Formula, Symmetry, Method, Result
Sr3Ru4Ge4, "I-43m, cubic", r2SCAN meta-GGA, absorptive part of the interband relative permittivity at 3 eV 12; absorptive part of the interband relative permittivity at 5 eV 9.0
ZrTi2Ga, P2/m, r2SCAN meta-GGA, absorptive part of the interband relative permittivity at 3 eV 19; absorptive part of the interband relative permittivity at 5 eV 8.1
Sr3Au4Si2, C2/m, r2SCAN meta-GGA, absorptive part of the interband relative permittivity at 3 eV 4.0; absorptive part of the interband relative permittivity at 5 eV 5.8
La3Mg2Pt3, "P63/mcm, hexagonal", r2SCAN meta-GGA, absorptive part of the interband relative permittivity at 0.5 eV 67; absorptive part of the interband relative permittivity at 0.75 eV 61; absorptive part of the interband relative permittivity at 1 eV 52; absorptive part of the interband relative permittivity at 1.25 eV 28; absorptive part of the interband relative permittivity at 1.5 eV 20; absorptive part of the interband relative permittivity at 2 eV 12